Calculated properties

compound, case, method, remark, result
isolated neutral Mn–Rh atom pair, "lowest state found, impact parameter b = 0, vs. Ecm", scalar-relativistic PBE0, not checked against measurements, apsis of the collision at 1 eV 1.725 Å; apsis of the collision at 3 eV 1.624 Å; apsis of the collision at 10 eV 1.450 Å; apsis of the collision at 30 eV 1.244 Å; apsis of the collision at 100 eV 1.013 Å; apsis of the collision at 300 eV 0.802 Å
rock salt GaN with Mg on 2.08% of the cation sites and O on 2.08% of the anion sites, "stress-free, one quasi-random Ga47MgN47O cell", HSE06 on r2SCAN+rVV10 geometries, this method missed its lab check, calculated electronic band gap (counting any defect levels) 2.02 eV